ZrV2F8 in C2/m was studied in r2SCAN+U, where its occupation n_4d per Zr atom equals 1.5, its mean energy of the filled zirconium 4d states measured from the valence band edge equals -7.54 eV, its occupation n_3d per V atom equals 3.4, its mean energy of the filled vanadium 3d states measured from the valence band edge equals -0.83 eV, its occupation n_2p per F atom equals 5.6 and its mean energy of the filled fluorine 2p states measured from the valence band edge equals -6.39 eV. Within r2SCAN+U, Ca3CoIrO6 in C2/c is found to have a bulk modulus B_0 of 128 GPa.